clean RuAl(110) surface, surface Ru atom (bonded to 6 Al and 4 Ru, and to O of the adsorbate; 0.2 Å above the adsorbate-free surface's top heavy atom; one of 2 alike) beside intact adsorbed O2, adsorption density 1.00 nm⁻² by RPBE ΔSCF on r²SCAN+rVV10 geometries (remark: its lab check passed, but had no case like this; at best metastable, as a reacted form is lower) => Ru 3d5/2 binding energy shift relative to the substrate peak 0.57 eV